DFT results

r2SCAN with HSE06 band edges gives a C atom occupying a P lattice site (CP) in monoclinic Be2Ge2AsP3 in C2 (2b lattice site, (x, y, z) = (0, 0.78, 0.5), growth limit where this defect forms most easily) an E_form at the VBM (q = 0) of 2.48 eV and an E_form at the VBM (q = -1) of 2.52 eV.